Relaxed structures from a DFT study of atomic H adsorbed on Al/Rh-terminated RhAl(110) precovered with 5.9 Al(CH3) per nm²

They can include metastable forms and reference structures, such as a clean host or a free molecule. Learned potentials proposed many of the starting structures, and made any amorphous part.

A slab (Al38C6H19Rh32), relaxed in rev-vdW-DF2 with the first 32 atoms held:
95
Lattice="10.3569 0 0 -3.4523 9.7646 0 0 0 25" pbc="T T F"
Rh 0.863 1.221 6
Al 3.452 1.221 6
Rh 6.042 1.221 6
Al 8.631 1.221 6
Al 0 3.662 6
Rh 2.589 3.662 6
Al 5.178 3.662 6
Rh 7.768 3.662 6
Rh -0.863 6.103 6
Al 1.726 6.103 6
Rh 4.315 6.103 6
Al 6.905 6.103 6
Al -1.726 8.544 6
Rh 0.863 8.544 6
Al 3.452 8.544 6
Rh 6.042 8.544 6
Al 0 0 8.114
Rh 2.589 0 8.114
Al 5.178 0 8.114
Rh 7.768 0 8.114
Rh -0.863 2.441 8.114
Al 1.726 2.441 8.114
Rh 4.315 2.441 8.114
Al 6.905 2.441 8.114
Al -1.726 4.882 8.114
Rh 0.863 4.882 8.114
Al 3.452 4.882 8.114
Rh 6.042 4.882 8.114
Rh -2.589 7.324 8.114
Al 0 7.324 8.114
Rh 2.589 7.324 8.114
Al 5.179 7.324 8.114
Rh 0.876 1.202 10.233
Al 3.452 1.221 10.22
Rh 6.055 1.22 10.206
Al 8.629 1.222 10.195
Rh 7.773 3.65 10.206
Al -0.003 3.659 10.225
Rh 2.563 3.684 10.226
Al 5.176 3.663 10.2
Al 1.726 6.103 10.246
Rh 4.285 6.12 10.226
Al 6.904 6.103 10.22
Al -1.72 8.54 10.244
Al 3.454 8.548 10.225
Rh 6.063 8.538 10.233
Rh -0.861 6.105 10.257
Rh 0.862 8.542 10.257
Al 5.184 0.029 12.319
Rh 7.762 0.018 12.35
Al 10.355 0.001 12.343
Al 1.721 2.444 12.315
Rh 4.298 2.417 12.284
Rh 6.059 4.907 12.283
Al 8.606 4.867 12.319
Al 0.01 7.317 12.344
Al 5.174 7.327 12.315
Rh 9.475 2.441 12.35
Al 6.848 2.481 12.412
Al 3.527 4.83 12.377
Rh 2.581 0.003 12.487
Rh 0.866 4.872 12.483
Rh 2.6 7.324 12.483
Rh 7.762 7.33 12.487
H 8.87 1.051 13.383
Al 3.544 1.432 14.316
Al -0.134 3.571 14.331
Al 6.735 5.946 14.316
Al 3.494 8.701 14.331
Al 1.835 6.026 14.401
Al -1.647 8.488 14.406
C 3.642 1.747 16.257
C -0.421 3.321 16.261
C 6.466 5.752 16.256
C 3.635 9.055 16.261
H 7.357 0.347 16.422
H 9.031 2.713 16.422
H 3.913 2.799 16.441
H 5.563 5.146 16.438
C 2.045 5.878 16.356
C -1.437 8.34 16.361
H 4.424 1.122 16.72
H 0.425 2.785 16.724
H 1.986 4.83 16.688
H 7.314 5.221 16.722
H 3.013 6.283 16.688
H -1.504 7.294 16.697
H 4.424 8.437 16.723
H -0.47 8.747 16.696
H 2.698 1.536 16.783
H -0.541 4.269 16.807
H 6.351 6.712 16.781
H 2.701 8.85 16.808
H 1.255 6.435 16.889
H -2.227 8.902 16.889

A slab (Al38C6H19Rh32), relaxed in rev-vdW-DF2 with the first 32 atoms held:
95
Lattice="10.3569 0 0 -3.4523 9.7646 0 0 0 25" pbc="T T F"
Rh 0.863 1.221 6
Al 3.452 1.221 6
Rh 6.042 1.221 6
Al 8.631 1.221 6
Al 0 3.662 6
Rh 2.589 3.662 6
Al 5.178 3.662 6
Rh 7.768 3.662 6
Rh -0.863 6.103 6
Al 1.726 6.103 6
Rh 4.315 6.103 6
Al 6.905 6.103 6
Al -1.726 8.544 6
Rh 0.863 8.544 6
Al 3.452 8.544 6
Rh 6.042 8.544 6
Al 0 0 8.114
Rh 2.589 0 8.114
Al 5.178 0 8.114
Rh 7.768 0 8.114
Rh -0.863 2.441 8.114
Al 1.726 2.441 8.114
Rh 4.315 2.441 8.114
Al 6.905 2.441 8.114
Al -1.726 4.882 8.114
Rh 0.863 4.882 8.114
Al 3.452 4.882 8.114
Rh 6.042 4.882 8.114
Rh -2.589 7.324 8.114
Al 0 7.324 8.114
Rh 2.589 7.324 8.114
Al 5.179 7.324 8.114
Rh 0.84 1.24 10.231
Al 3.454 1.22 10.202
Rh 6.067 1.197 10.227
Al 8.633 1.219 10.242
Al 0.003 3.662 10.23
Rh 2.58 3.667 10.204
Al 5.184 3.659 10.218
Rh -0.88 6.114 10.232
Al 1.727 6.101 10.19
Rh 4.332 6.091 10.231
Al 6.906 6.102 10.247
Al -1.732 8.547 10.218
Rh 0.872 8.539 10.203
Al 3.451 8.543 10.229
Rh 7.774 3.663 10.257
Rh 6.041 8.543 10.259
Al 0.012 0.008 12.345
Al 6.896 2.433 12.318
Rh 4.338 2.473 12.283
Al -1.716 4.89 12.35
Rh 0.875 4.869 12.346
Al 3.437 4.878 12.329
Al 0.013 7.328 12.303
Rh 2.589 7.326 12.346
Al 5.171 7.312 12.327
Rh -0.878 9.729 12.286
Al 5.107 0.042 12.389
Al 1.809 2.395 12.379
Rh -0.842 2.448 12.485
Rh 6.038 4.88 12.486
Rh -2.578 7.32 12.489
Rh 4.299 9.758 12.485
H 1.472 6.276 13.361
Al 5.067 3.464 14.319
Al 0.162 3.741 14.337
Al 3.37 8.409 14.338
Al -1.558 8.702 14.32
Al 8.578 1.26 14.396
Al 6.857 6.136 14.404
C 4.902 3.173 16.259
C 0.467 4.013 16.262
C 3.16 8.072 16.264
C -1.28 8.912 16.257
C 8.465 1.337 16.364
H 4.513 2.158 16.441
H 1.285 4.739 16.4
C 6.747 6.202 16.372
H 2.759 7.056 16.415
H -0.483 9.654 16.428
H 7.498 0.963 16.732
H 8.601 2.36 16.746
H 4.186 3.884 16.706
H 5.774 5.839 16.735
H -0.98 7.969 16.742
H 2.446 8.779 16.718
H 9.252 0.712 16.823
H 0.748 3.081 16.779
H 5.855 3.28 16.799
H -0.423 4.417 16.772
H 7.523 5.561 16.826
H 6.899 7.22 16.76
H 4.106 8.153 16.822
H -2.185 9.273 16.773

A slab (Al38C6H19Rh32), relaxed in rev-vdW-DF2 with the first 32 atoms held:
95
Lattice="10.3569 0 0 -3.4523 9.7646 0 0 0 25" pbc="T T F"
Rh 0.863 1.221 6
Al 3.452 1.221 6
Rh 6.042 1.221 6
Al 8.631 1.221 6
Al 0 3.662 6
Rh 2.589 3.662 6
Al 5.178 3.662 6
Rh 7.768 3.662 6
Rh -0.863 6.103 6
Al 1.726 6.103 6
Rh 4.315 6.103 6
Al 6.905 6.103 6
Al -1.726 8.544 6
Rh 0.863 8.544 6
Al 3.452 8.544 6
Rh 6.042 8.544 6
Al 0 0 8.114
Rh 2.589 0 8.114
Al 5.178 0 8.114
Rh 7.768 0 8.114
Rh -0.863 2.441 8.114
Al 1.726 2.441 8.114
Rh 4.315 2.441 8.114
Al 6.905 2.441 8.114
Al -1.726 4.882 8.114
Rh 0.863 4.882 8.114
Al 3.452 4.882 8.114
Rh 6.042 4.882 8.114
Rh -2.589 7.324 8.114
Al 0 7.324 8.114
Rh 2.589 7.324 8.114
Al 5.179 7.324 8.114
Rh 0.851 1.222 10.207
Al 3.451 1.22 10.22
Rh 6.028 1.239 10.23
Al 8.633 1.219 10.192
Al -0.001 3.659 10.225
Al 5.172 3.666 10.243
Rh 7.746 3.668 10.23
Rh -0.832 6.088 10.228
Al 1.726 6.103 10.248
Al 6.904 6.105 10.22
Al -1.723 8.541 10.2
Rh 0.887 8.52 10.228
Al 3.455 8.546 10.225
Rh 6.036 8.555 10.207
Rh 2.589 3.663 10.258
Rh 4.314 6.103 10.258
Rh 2.603 0.022 12.282
Al 5.176 -0.001 12.303
Rh 7.786 0.002 12.346
Al 1.713 2.415 12.332
Al 6.907 2.44 12.334
Rh 9.498 2.423 12.346
Al -1.726 4.885 12.302
Al 3.455 4.881 12.333
Al 5.199 7.344 12.332
Rh 7.752 7.303 12.282
Al -0.067 7.371 12.412
Al -3.397 9.726 12.413
Rh 4.322 2.435 12.489
Rh 0.852 4.881 12.485
Rh 6.049 4.878 12.489
Rh 2.586 7.335 12.485
H 8.384 1.395 13.378
Al 3.35 1.008 14.314
Al -0.12 3.553 14.329
Al 7.072 6.269 14.314
Al 3.516 8.694 14.329
Al 5.141 3.688 14.408
Al 1.768 6.073 14.403
C 3.225 0.694 16.254
C -0.445 3.301 16.254
C 7.327 6.489 16.254
C 3.647 9.083 16.254
H 7.419 0.365 16.391
H 9.027 2.657 16.391
C 5.067 3.74 16.376
C 1.889 5.988 16.37
H -2.195 7.187 16.433
H -0.61 9.44 16.432
H 2.521 1.396 16.732
H 0.404 2.796 16.744
H 1.81 4.956 16.743
H 2.834 6.41 16.743
H 6.432 6.921 16.733
H 4.401 8.445 16.744
H 4.192 0.797 16.77
H 5.9 3.154 16.804
H 4.133 3.309 16.765
H -0.619 4.247 16.789
H 5.157 4.765 16.765
H 7.55 5.542 16.769
H 1.068 6.566 16.831
H 2.696 8.938 16.789

A slab (Al38C6H19Rh32), relaxed in rev-vdW-DF2 with the first 32 atoms held:
95
Lattice="10.3569 0 0 -3.4523 9.7646 0 0 0 25" pbc="T T F"
Rh 0.863 1.221 6
Al 3.452 1.221 6
Rh 6.042 1.221 6
Al 8.631 1.221 6
Al 0 3.662 6
Rh 2.589 3.662 6
Al 5.178 3.662 6
Rh 7.768 3.662 6
Rh -0.863 6.103 6
Al 1.726 6.103 6
Rh 4.315 6.103 6
Al 6.905 6.103 6
Al -1.726 8.544 6
Rh 0.863 8.544 6
Al 3.452 8.544 6
Rh 6.042 8.544 6
Al 0 0 8.114
Rh 2.589 0 8.114
Al 5.178 0 8.114
Rh 7.768 0 8.114
Rh -0.863 2.441 8.114
Al 1.726 2.441 8.114
Rh 4.315 2.441 8.114
Al 6.905 2.441 8.114
Al -1.726 4.882 8.114
Rh 0.863 4.882 8.114
Al 3.452 4.882 8.114
Rh 6.042 4.882 8.114
Rh -2.589 7.324 8.114
Al 0 7.324 8.114
Rh 2.589 7.324 8.114
Al 5.179 7.324 8.114
Rh 0.885 1.201 10.215
Al 3.449 1.226 10.229
Rh 6.037 1.219 10.239
Al 8.633 1.213 10.22
Al 0.002 3.672 10.223
Rh 2.604 3.658 10.232
Al 5.174 3.664 10.233
Rh 7.752 3.679 10.221
Rh -0.893 6.119 10.221
Al 1.724 6.092 10.224
Rh 4.338 6.081 10.222
Al 6.91 6.097 10.231
Al -1.718 8.54 10.228
Al 3.457 8.544 10.22
Rh 6.053 8.539 10.245
Rh 0.847 8.559 10.217
Al 5.171 0.003 12.337
Al 6.931 2.426 12.29
Rh 9.469 2.385 12.29
Al 1.648 2.476 12.325
Rh 0.88 4.861 12.319
Al 0.095 7.266 12.318
Al 5.169 7.323 12.296
Rh 2.626 7.362 12.29
Al -3.428 9.75 12.335
Rh 2.6 0.001 12.443
Rh 4.305 2.452 12.445
Al -1.659 4.825 12.404
Al 3.41 4.929 12.422
Rh 6.053 4.875 12.448
Rh -2.547 7.3 12.442
Rh 4.321 9.757 12.467
H 0.219 5.273 13.756
Al 8.767 1.314 14.318
Al 3.321 8.432 14.318
Al 3.229 1.381 14.367
Al 5.362 3.526 14.367
Al 6.761 6.22 14.364
Al -1.495 8.394 14.363
C 9.065 1.288 16.263
C 2.753 1.733 16.251
C 5.814 3.186 16.262
C 6.337 6.522 16.272
C -1.034 8.104 16.262
C 3.04 8.416 16.266
H 2.705 2.821 16.423
H 9.709 0.431 16.528
H 1.763 1.315 16.487
H 5.785 2.107 16.483
H 6.824 3.551 16.504
H 5.334 6.143 16.523
H -0.983 7.024 16.477
H 6.363 7.595 16.517
H -0.048 8.536 16.492
H -0.777 2.204 16.594
H 2.484 7.514 16.568
H 2.443 9.293 16.571
H 8.136 1.186 16.842
H 3.98 8.448 16.836
H 7.054 6.02 16.94
H 3.471 1.314 16.972
H 5.112 3.677 16.953
H -1.759 8.548 16.96

A slab (Al38C6H18Rh32), relaxed in rev-vdW-DF2 with the first 32 atoms held:
94
Lattice="10.3569 0 0 -3.4523 9.7646 0 0 0 25" pbc="T T F"
Rh 0.863 1.221 6
Al 3.452 1.221 6
Rh 6.042 1.221 6
Al 8.631 1.221 6
Al 0 3.662 6
Rh 2.589 3.662 6
Al 5.178 3.662 6
Rh 7.768 3.662 6
Rh -0.863 6.103 6
Al 1.726 6.103 6
Rh 4.315 6.103 6
Al 6.905 6.103 6
Al -1.726 8.544 6
Rh 0.863 8.544 6
Al 3.452 8.544 6
Rh 6.042 8.544 6
Al 0 0 8.114
Rh 2.589 0 8.114
Al 5.178 0 8.114
Rh 7.768 0 8.114
Rh -0.863 2.441 8.114
Al 1.726 2.441 8.114
Rh 4.315 2.441 8.114
Al 6.905 2.441 8.114
Al -1.726 4.882 8.114
Rh 0.863 4.882 8.114
Al 3.452 4.882 8.114
Rh 6.042 4.882 8.114
Rh -2.589 7.324 8.114
Al 0 7.324 8.114
Rh 2.589 7.324 8.114
Al 5.179 7.324 8.114
Rh 0.839 1.238 10.226
Al 3.452 1.22 10.205
Rh 6.065 1.202 10.223
Al 8.632 1.221 10.248
Al 0.001 3.659 10.226
Rh 2.589 3.662 10.197
Al 5.177 3.665 10.225
Rh -0.887 6.12 10.226
Al 1.726 6.103 10.206
Rh 4.338 6.084 10.223
Al 6.905 6.103 10.248
Al -1.725 8.541 10.226
Rh 0.863 8.544 10.197
Al 3.451 8.547 10.225
Rh 7.769 3.663 10.253
Rh 6.043 8.546 10.253
Al 0.01 0.01 12.347
Al 6.891 2.436 12.32
Rh 4.333 2.48 12.285
Rh 0.845 4.842 12.286
Al -1.716 4.892 12.347
Al 5.165 7.318 12.32
Rh 2.607 7.362 12.285
Rh -0.881 9.724 12.286
Al 5.104 0.04 12.387
Al 1.803 2.398 12.377
Al 3.378 4.922 12.387
Al 0.077 7.28 12.377
Rh 7.757 0.003 12.483
Rh -0.853 2.441 12.484
Rh 6.031 4.885 12.483
Rh -2.579 7.323 12.484
Al 5.04 3.486 14.321
Al 0.184 3.806 14.321
Al 3.316 8.367 14.321
Al -1.543 8.689 14.321
Al 8.573 1.264 14.399
Al 6.849 6.144 14.399
C 4.858 3.208 16.26
C 0.447 4.025 16.259
C 3.14 8.087 16.26
C -1.28 8.911 16.259
C 8.437 1.349 16.363
H 4.454 2.2 16.445
H 1.264 4.744 16.432
C 6.717 6.224 16.364
H 2.743 7.076 16.446
H -0.471 9.639 16.431
H 7.456 0.995 16.715
H 8.586 2.371 16.742
H 4.15 3.932 16.697
H 5.732 5.882 16.715
H 6.883 7.241 16.748
H 2.429 8.806 16.7
H 9.203 0.711 16.837
H 0.709 3.08 16.761
H 5.809 3.305 16.806
H -0.454 4.423 16.755
H 7.474 5.571 16.833
H -1.007 7.969 16.76
H 4.092 8.188 16.804
H -2.185 9.299 16.756
